DFT results

Pd₂Al (#62) / DFT (r2SCAN) (remark: metallic, and in good metals electrons carry most of the heat) / B/G 3.06 / longitudinal sound velocity 5.20 km/s / transverse sound velocity 2.48 km/s / average acoustic velocity 2.79 km/s / ΘD 342 K / minimum lattice thermal conductivity 0.96 W/mK
YAu₄Al₂ (#62) / DFT (r2SCAN) / shortest Au–Al distance 2.56 Å / shortest Y–Au distance 3.07 Å
Th3Am2O9 (I-4m2) / DFT (r2SCAN) / abs(m_spin) on Am (SOC) 5.14 μB / total spin mag. moment incl. SO coupling 11.68 μB per formula unit
Rb₂VCl₆ (#71) / r2SCAN+U+rVV10 / mean atomic volume 26.1 Å³ per atom
CaMgZnAl (#216) / DFT (r2SCAN) / ε″ (interband, 0.5 eV) 20 / ε″ (interband, 0.75 eV) 23 / ε″ (interband, 1 eV) 42 / ε″ (interband, 1.25 eV) 35 / ε″ (interband, 1.5 eV) 35 / ε″ (interband, 2 eV) 20
Zr₂NbIr (#123) / DFT (r2SCAN) / shortest Zr–Ir distance 2.89 Å / shortest Zr–Nb distance 2.89 Å
Rb4RhGeCl12 (P4/mmm) / r2SCAN+rVV10 / ⟨μ_spin(Rh)⟩ including induced moments 1 μB
Sc3GaO (Pm-3m) / DFT (r2SCAN) / ε″ (interband, 0.5 eV) 1.6 / ε″ (interband, 0.75 eV) 14 / ε″ (interband, 1 eV) 16 / ε″ (interband, 1.25 eV) 12 / ε″ (interband, 1.5 eV) 14 / ε″ (interband, 2 eV) 18
Rb₂HgPo (#225) / r2SCAN+rVV10 / mean atomic volume 40.2 Å³ per atom
FePd₄Cu₃ (#123) / DFT (r2SCAN) / modulus of rigidity (G) 52.1 GPa / Young's modulus 142 GPa / Poisson coefficient 0.37 / mass per unit volume 10.4 g/cc / bulk modulus 176 GPa / universal elastic anisotropy index 5.5
GdGa (#63) / DFT (r2SCAN) / d ln M/d ln V -0.08 / bulk modulus 66.1 GPa
LaHfSb (#139) / r2SCAN+rVV10 / mean atomic volume 27.6 Å³ per atom
ordered ZnGa₀.₇₅Al₀.₂₅ (#12) / DFT (r2SCAN) / perceptual lightness L* 92 / CIELAB a* (+ red, − green) 0.00 / CIELAB yellow-blue coordinate b* 0.00 / chroma in the CIE L*a*b* colour space 0.00
Zn(AsF6)2 (P-1) / r2SCAN+rVV10 / B0 29 GPa
Zr₃Ti₃SiAs₂ (#189) / DFT (r2SCAN) / bare intraband plasma frequency ħω_p 1.85 eV / lowest plasmon frequency 18.64 eV / plasmonic figure of merit −ε′/ε″ at 633 nm 0.29 / solar absorptivity of the opaque material 43 % / visible transmittance T_vis at a film thickness of 10 nm 27 % / hyperbolic spectral bandwidth Δ(ħω) 0.00 eV
BiTeO4 (C2) / DFT (r2SCAN) / m*_DOS (electrons) 1.0 m0 / Nc at 300 K 2.6e+19 cm^-3 / gap to the next-higher conduction band 0.20 eV / hole effective mass mp* 1.4 m0 / mdh* 3.6 m0 / effective DOS Nv (T = 300 K) 1.7e+20 cm^-3
NaBa3Ir2O9 (P63/mmc) / DFT (r2SCAN) / B/G 2.71 / longitudinal sound velocity 4.29 km/s / transverse sound velocity 2.13 km/s / average acoustic velocity 2.40 km/s / ΘD 293 K / minimum lattice thermal conductivity 0.80 W/mK
Ba₄HoPt₃O₁₂ (#12) / DFT (r2SCAN) / shortest Pt–O distance 1.97 Å / shortest Ho–O distance 2.19 Å / shortest Ba–O distance 2.74 Å
K₃H₂Cl (#164) / r2SCAN+rVV10 / average QTAIM charge of K 0.80 e / average QTAIM charge of H -0.78 e / average QTAIM charge of Cl -0.85 e
Tl₄BiPa₃O₁₂ (#229) / r2SCAN shifted to the HSE06 gap / zero-frequency electronic refractive index 2.39 / high-frequency relative permittivity 5.71 / n at 589 nm 2.54 / lowest photon energy with direct absorption coefficient α_dir ≥ 1 μm⁻¹ 1.82 eV / theoretical absorption onset relative to the band gap 0.03 eV / lowest photon energy with direct absorption coefficient α_dir ≥ 10 μm⁻¹ 3.70 eV
CaMgPd₆ (#123) / DFT (r2SCAN) / formation energy from the elements -0.49 eV atom⁻¹
Co2Pd2AsP (P4mm) / DFT (r2SCAN) / mean atomic volume 13.1 Å³ per atom
ordered ScSb₀.₈As₀.₂ (#139) / DFT (r2SCAN) / Sc 3d orbital occupancy per atom 1.8 / band center ε_3d − EF of occupied Sc states -2.21 eV / Sb 5s orbital occupancy per atom 1.6 / band center ε_5s − EF of occupied Sb states -9.33 eV / Sb 5p orbital occupancy per atom 4.0 / band center ε_5p − EF of occupied Sb states -2.48 eV
TiNb₆Mn₂ (#12) / DFT (r2SCAN) / d ln M/d ln V 1.95 / bulk modulus 125 GPa
ZrIn2 (Pnma) / DFT (r2SCAN) / real permittivity ε′ at 633 nm 4.9 / imaginary part of the dielectric constant at a wavelength of 633 nm 21
C11H11CaNO7 (P-1) / r2SCAN + SOC / magnitude of the valence-band spin splitting 0.00 meV / VB spin-splitting coefficient α 0.00 eV Å / spin-splitting energy ΔE (CB) 0.00 meV / CB spin-splitting coefficient α 0.00 eV Å
ordered Sr₀.₅Ca₀.₅S (#194) / hybrid DFT (HSE06) / theoretical band-gap energy 3.18 eV
Cs₂Ni₃PdF₁₂ (#166) / r2SCAN+U / formation energy relative to the convex hull 38 meV atom⁻¹ / mass per unit volume 4.63 g/cc
Ba₂Sc₂O₅ (#55) / DFT (r2SCAN) / elastic modulus c44 64.8 GPa / elastic modulus c55 63.8 GPa / elastic modulus c66 64.9 GPa
ordered Na₁.₅Li₁.₅FeCO₇P (#1) / r2SCAN+U / mean atomic volume 11.0 Å³ per atom
Eu₄Re₆O₁₉ (#197), recoil-free γ-ray resonance absorption by europium-151 / DFT (r2SCAN) / Eu IS vs. EuF₃ -6.7 mm/s
Rb₂NaPuCl₆ (#14) / r2SCAN+rVV10 / Pu local moment 4.70 μB